{"formula": "TiN (100), bare", "case": "Mo(CO)6 adsorbed on a full inhibitor layer of butyltrihydroxysilane (bound by Si(nBu)(OH)3 → SiC4H11O3* + ½ H2; 5.6 per nm²), less one molecule per cell,, 1.78 nm² supercell, gas pressure 10 Pa", "xc": "transition-state theory on r2SCAN+rVV10", "remark": "not checked against measurements; its electronic state is in doubt; with estimated vibrations", "log10 of the equilibrium fractional coverage by the intact molecule, ignoring reactions (250 °C)": -7.3}
{"formula": "HfO2 (amorphous, bare surface)", "case": "tetrakis(dimethylamido)hafnium adsorbed on a full inhibitor layer of butanethiol (bound by BuSH → C4H9S* + H*; 0.8 per nm²), 1.19 nm² supercell, gas pressure 10 Pa", "xc": "transition-state theory on rev-vdW-DF2//r2SCAN+rVV10", "remark": "not checked against measurements; one patch of a glass that a learned potential made; with estimated vibrations", "log10 of the equilibrium fractional coverage by the intact molecule, ignoring reactions (250 °C)": 0.0}
{"formula": "Cu (111), bare", "case": "tricarbonyl(1,3-cyclohexadiene)ruthenium adsorbed on a full inhibitor layer of acetylacetone (enol) (bound by Hacac → C5H7O2* + ½ H2; 2.7 per nm²), less one molecule per cell,, 1.48 nm² supercell, gas pressure 10 Pa", "xc": "transition-state theory on r2SCAN+rVV10", "remark": "not checked against measurements; the inhibitors move aside, over an unknown barrier; with estimated vibrations", "log10 of the equilibrium fractional coverage by the intact molecule, ignoring reactions (250 °C)": -0.5}
{"formula": "OH-terminated amorphous SiO2 (4.1 OH nm⁻²)", "case": "dicarbonyl(methylcyclopentadienyl)(nitrosyl)molybdenum adsorbed on a full inhibitor layer of bis(dimethylamino)dimethylsilane (bound by SiMe2(NMe2)2 + H* → SiC4H12N* + C2H7N; 2.1 per nm²), 1.45 nm² supercell, gas pressure 10 Pa", "xc": "transition-state theory on HSE06-D3(BJ)//r2SCAN+rVV10", "remark": "not checked against measurements; one patch of a glass that a learned potential made; the slab has a lower form; with estimated vibrations", "log10 of the equilibrium fractional coverage by the intact molecule, ignoring reactions (250 °C)": -6.9}
{"formula": "W (110), bare", "case": "WCl5 adsorbed on a full inhibitor layer of butanethiol (bound by BuSH → C4H9S* + ½ H2; 6.1 per nm²), 1.48 nm² supercell, gas pressure 10 Pa", "xc": "transition-state theory on rev-vdW-DF2//r2SCAN+rVV10", "remark": "not checked against measurements; the adsorbed precursor is ionized, so this holds only at about one per cell; with estimated vibrations", "log10 of the equilibrium fractional coverage by the intact molecule, ignoring reactions (400 °C)": -6.6}
{"formula": "Ru (0001), bare", "case": "bis(cyclopentadienyl)dimethylhafnium adsorbed on a full inhibitor layer of butanal (bound by butanal → C4H7O* + ½ H2; 3.8 per nm²), 1.57 nm² supercell, gas pressure 10 Pa", "xc": "transition-state theory on rev-vdW-DF2//r2SCAN+rVV10", "remark": "not checked against measurements; with estimated vibrations", "log10 of the equilibrium fractional coverage by the intact molecule, ignoring reactions (250 °C)": -8.9}